tetragonal Ca₂TiGeO₆ (No. 123) by CHGNet 0.3.0 (machine-learned potential) => K0 186 GPa
fluorite-type AuGa₂ by PET-MAD-S 1.6 (machine-learned potential) => K0 88 GPa
ZrSSe (P3m1) by LDA => K0 40 GPa
hexagonal ordered W₀.₅Mo₀.₅SeTe (No. 187) by r2SCAN+D3(BJ) => K0 47 GPa